Computed values

Within r2SCAN+rVV10, TaSi₂(0001) on top of VN(100) is found to have a work of separation W_sep of 2.42 J m-2, a shortest interfacial contact distance of 2.14 Å and a ΔΦ (TaSi₂ relative to VN) of 0.62 eV.
Nb₃Au(111) on top of GaGeTe(0001) was studied in r2SCAN+rVV10 (remark: this method failed a lab check: work of separation), where its work of separation W_sep equals 1.91 J m-2.
Within r2SCAN+rVV10, MnIr(110) on top of hexagonal CdSe(112̄0) (remark: this method failed a lab check: work of separation) is found to have a work of separation W_sep of 2.10 J m-2.
Ni(110) on top of Pt₂Si(101) was studied in r2SCAN+rVV10, where its work of separation W_sep equals 3.80 J m-2, its shortest interfacial contact distance equals 2.34 Å and its ΔΦ (Ni relative to Pt₂Si) equals -0.74 eV.
Hf₃AlN(001) on top of MgS(100) was studied in r2SCAN+rVV10 (remark: this method failed a lab check: work of separation), where its work of separation W_sep equals 1.07 J m-2.
Within r2SCAN+rVV10, AgScO₂(011̄2) on top of 4H SiC(101̄0) is found to have a work of separation W_sep of 2.28 J m-2, a shortest interfacial contact distance of 1.48 Å and a dipole-induced potential shift at the interface of -1.33 eV.
NiGe(101) on top of MoSi₂(110) was studied in r2SCAN+rVV10, where its work of separation W_sep equals 3.59 J m-2, its shortest interfacial contact distance equals 2.17 Å and its ΔΦ (NiGe relative to MoSi₂) equals 0.55 eV.
Within r2SCAN+rVV10, LaOF(100) on top of SiB₃(110) is found to have a work of separation W_sep of 1.63 J m-2, a shortest interfacial contact distance of 1.39 Å and a dipole-induced potential shift at the interface of -2.00 eV.
Within r2SCAN+rVV10, LaS(100) on top of SrSi₆N₈(100) (remark: this method failed a lab check: work of separation) is found to have a work of separation W_sep of 1.77 J m-2.
Within r2SCAN+rVV10, AuBr(001) on top of tetragonal GeO₂(100) is found to have a work of separation W_sep of 0.19 J m-2, a shortest interfacial contact distance of 3.24 Å and a dipole-induced potential shift at the interface of -0.28 eV.
Pnma YCuS2(100) on P63mc ZnS(10-10) [4H polytype] was studied in r2SCAN+rVV10, where its work of separation W_sep equals 0.59 J m-2, its shortest interfacial contact distance equals 2.33 Å and its dipole-induced potential shift at the interface equals -0.03 eV.
CdSnP₂(100) on top of RbI(100) was studied in r2SCAN+rVV10, where its work of separation W_sep equals 0.21 J m-2, its shortest interfacial contact distance equals 2.90 Å and its dipole-induced potential shift at the interface equals 1.01 eV.